Simulation summary

Within r²SCAN molecular dynamics, the recoil ejection of Si from the surface of reconstructed variant of OH-bearing amorphous SiO2 (kick along the outward normal to the Si atom and not to its ligands, which has 4 Si-O bonds to the surface or its ligands and lies 2.57 Å below the highest atom, 1.45 nm² cell at 0 K, one trajectory after a recoil of 29.8 eV, the departing fragment being the kicked atoms with any ligands that hung on them, less any that have broken away) (remark: a learned potential made the glass) is found to have a Δz(t = 5.92 fs) of the outgoing fragment of 0.51 angstrom, a Δz(t = 12.6 fs) of the outgoing fragment of 1.04 angstrom, a Δz(t = 19.4 fs) of the outgoing fragment of 1.53 angstrom, a Δz(t = 27.54 fs) of the outgoing fragment of 2.06 angstrom, a Δz(t = 35.98 fs) of the outgoing fragment of 2.55 angstrom and a Δz(t = 45.77 fs) of the outgoing fragment of 3.07 angstrom.